Simulation summary

With BLYP, we obtain for a (11-20) film of SrCuAs (about 8 Å thick (on the ordered crystal's own axes)) a conduction band minimum below the vacuum level of 2.54 eV.

Calculations on As-site Pb (next to 3 Hf and 3 Ta) in HfTa₃C₂As₂ (No. 156) (1 in 8) with r2SCAN+SOC (remark: doubtful: it includes the strain energy of another functional's geometry) yield a substitution energy of 2.68 eV.

Calculations on a two-dimensional (2D) nanosheet of indium monosulfide (InS) (No. 166) (3 layers) with OFR2 yield a directionally averaged hole effective mass (harmonic mean) of 7.425 mₑ.

Calculations on neutral H at an interstitial site in Ti₂IrGe₂ (No. 128) (40-atom cell, from the pure elements) with PBEsol yield a formation enthalpy of -0.12 eV.

With MS-PBEl, we obtain for the (110) face of Pt₅Ag (No. 123) (5.9 Å film) (remark: doubtful: it includes the strain energy of another functional's geometry) a surface energy γ of 1.95 J m⁻².

Calculations on a (111) film of V (about 8 Å thick, with Ti for the outermost V) with PBEsol yield an E_vac − EF of 3.14 eV.

With PBEsol, we obtain for Nb-site Ga in niobia (Nb₂O₅) (No. 2) (1 in 8) (remark: doubtful: it relaxed to a cell whose proportions differ from the given one's by over 8%) a total magnetization of the cell of 1.919 Bohr magnetons and a highest spin moment of any atom of 0.842 Bohr magnetons.

Calculations on a neutral P antisite on the Ga site in GaPO₂S₂ (No. 1) (36-atom cell, from the pure elements) with HSE06 yield a formation enthalpy of 3.03 eV.